{"formula": "Ni2Fe2Co2Pd", "sg": "Cm", "case": "R3m order with 25% unlike pairs", "xc": "MACE-MPA-0 (machine-learned potential)", "energy relative to the Pm ordering with 46% unlike pairs [meV atom⁻¹]": 8.526}
{"formula": "monoclinic ordered Sc0.25Ga0.25Al0.5N", "sg": "Cm", "xc": "RPA@r2SCAN", "energy relative to the Pm ordering with 46% unlike pairs [meV atom⁻¹]": -1.195}